Calculated properties

Compound, Space group, System, experiment, Method, Remark, Result
PtSe2Br2, "C2/m, #12", "two-dimensional crystal, 3 layers", -, r²SCAN+rVV10, -, calculated bandgap energy 0.93 eV
N2S3Cl2, P21, "sheet, 1 layer", -, HSE03, doubtful, VBM depth below vacuum 6.65 eV
LaZrTe3, C2/m, "(100) surface, 12.6 Å film", -, N12, -, calculated bandgap energy 0.00 eV
WNiAl2, "Fm-3m, #225", "zinc dopant on a nickel site (Zn_Ni), 1 in 8", -, PBEsol, -, DOS near EF (about ±0.4 eV) 0.765 states/eV per atom
WTe2, Pnma, -, "WTe2 (Pmn21): formation enthalpy -38 kJ/mol (single crystal, 298.15 K, fluorine combustion calorimetry)", rev-vdW-DF2, doubtful: it includes the strain energy of another functional's geometry, enthalpy of formation 0.01 eV/atom
ZrTiN, Pmn21, -, -, r²SCAN, -, a 3.170 Å; b lattice parameter 5.198 Å; cell parameter along the c axis 5.185 Å; volumetric mass density 5.950 g/cm³; average nearest-neighbor distance 2.146 Å; minimum interatomic distance 2.092 Å
VWGeSi3, "P4mm, #99", "gallium dopant on a germanium site (Ga_Ge), 1 in 4", -, PBEsol, -, DOS near EF (about ±0.4 eV) 0.343 states/eV per atom
In2Au2Sn3, I4mm, -, -, PBEsol, -, DOS near EF (about ±0.4 eV) 0.409 states/eV per atom
MgSnPAs, Cc, -, -, HSE06, -, volume 26.2 Å^3/atom
VRuIrGa, F-43m, "(110) surface, 8.5 Å film", -, vdW-DF-cx, -, calculated bandgap energy 0.00 eV
ScGe2, "C2/c, #15", "silicon dopant on a germanium site (Si_Ge) (site 2 of 3), 1 in 32", -, LDA, -, DOS near EF (about ±0.4 eV) 0.419 states/eV per atom
NbMoS2Se2, "C2/m, #12", "two-dimensional crystal, 2 layers", -, LDA (VWN), -, DOS near EF (about ±0.2 eV) 0.566 states/eV per atom